{"compound": "BaAg₉In₂", "space_group": "No. 166", "method": "r²SCAN", "atomic volume [A^3/atom]": 21.1}
{"compound": "RaYbCuS₃", "space_group": "No. 63", "method": "r²SCAN", "atomic volume [A^3/atom]": 23.7}
{"compound": "YCu₄Zn₈", "space_group": "No. 139", "method": "r²SCAN", "atomic volume [A^3/atom]": 14.2}
{"compound": "LaMgRh₂Ga₂", "space_group": "No. 164", "method": "r²SCAN", "atomic volume [A^3/atom]": 19.0}
{"compound": "Rb₂MoSe₄", "space_group": "No. 62", "method": "r²SCAN+rVV10", "atomic volume [A^3/atom]": 32.6}
{"compound": "BaSb", "space_group": "P-6m2", "method": "r²SCAN+rVV10", "atomic volume [A^3/atom]": 42.7}
{"compound": "YPdB4", "space_group": "I4/mmm", "method": "r²SCAN", "atomic volume [A^3/atom]": 11.0}
{"compound": "RbTi₄O₈", "space_group": "No. 8", "method": "r²SCAN+U", "atomic volume [A^3/atom]": 12.1}